First-principles data

Q: What does PET-OMat-S+D3(BJ) (machine-learned potential) give for SO3 (P21/c, #14) (shear strain of +4.5% between the [001] and [010] directions)?
A: The energy relative to the unstrained cell is 0.730 meV/atom and the shear stress is 0.309 GPa.

Task: estimate the PET-OMAD-S (machine-learned potential) result for wolframite-type GaTaO4 (P2/c).
Answer: volume 10.6 Å³/atom

Task: estimate the PBEsol result for Zn2AuGaSe4 (I-42m, #121).
Answer: energy of formation -0.48 eV/atom

Q: What does PBEsol give for GeC (R3m, #160) (in the unit cell of SiC) (remark: without LO-TO splitting)?
A: The top optical phonon is 906 cm-1.

Task: estimate the HSE06 result for MgScIr4 (F-43m) (-1% uniaxial strain along [111]).
Answer: calculated band gap 0.00 eV

Task: estimate the PBEsol result for ScBi2O4Cl (P4/mmm, #123).
Answer: bulk modulus 83 GPa

Task: estimate the r²SCAN result for Mn3Pt4Ni (Cmmm, #65) (+3.6% uniaxial strain parallel to [100]).
Answer: net moment 0.00 μB/atom

Task: estimate the rVV10 result for TaMnSe5 (P21/m, #11) (+1.5% uniaxial strain parallel to [010]) (remark: not the ground state).
Answer: net moment 0.52 μB/atom

Q: What does HSE06 give for In4Al3P5As2 (R3m) (at 2 GPa)?
A: The volume is 23.4 Å³/atom.

Q: What does LDA give for C14H8Se2 (P21/c, #14)?
A: The mean electron mass is 2.17 m_e.

Q: What does r2SCAN+D3(BJ) give for GaS (R-3m, #166) (biaxial ε∥ = -1%, (10-10) plane)?
A: The hole mass (harmonic mean over directions) is 0.436 m_e, the energy relative to the unstrained cell is 1.480 meV/atom and the mean in-plane stress, positive in tension is -0.950 GPa.

Task: estimate the HSE06 result for Cs8AgAuBr6 (Immm, #71).
Answer: lattice constant a 10.49 Å, lattice constant b 10.49 Å, lattice constant c 14.84 Å, density 3.757 g/cm³ and mean distance to the nearest neighbour 3.681 Å